The point defect Bi_{Nb} (site 1 of 2) in TaNb2N3 [P-3m1] (1 in 16) was studied in r2SCAN, where its substitutional energy equals 7.0 eV.
The point defect Ta_{Ti} in TiZn [P4/mmm] (1 in 16) was studied in r2SCAN, where its substitutional energy equals 0.4 eV.
The point defect Au_{Ga} in α-gallium oxide (1 in 16) was studied in r²SCAN+D3(BJ)-ATM, where its substitutional energy equals 7.0 eV.
The point defect Sb_{Te} (next to 3 Al) in ordered Ga0.75Al0.25Te0.25Se0.75 [P3m1] (1 in 6) was studied in mBEEF (remark: doubtful: it includes the strain energy of another functional's geometry), where its substitutional energy equals 1.8 eV.
The point defect Y_{Ba} in BaCrS2 [P4/nmm] (1 in 8) was studied in r2SCAN, where its substitutional energy equals 1.0 eV.
The point defect P_{Te} (site 1 of 6) in MgCd3Hg2Te6 [P1] (1 in 12) was studied in r2SCAN, where its substitutional energy equals 1.7 eV.
Within HSE06, the point defect Ag_{Mg} in ordered Mg0.25Cd0.25Zn0.5Se [I-42m] (1 in 5) (remark: doubtful: a missing or small moment may come from starting with too little spin, or none) is found to have a substitutional energy of 3.6 eV.
Within AM05, the point defect Ba_{Sr} in SrAu4Sn [F-43m] (1 in 4) (remark: doubtful: it includes the strain energy of another functional's geometry) is found to have a substitutional energy of 0.3 eV.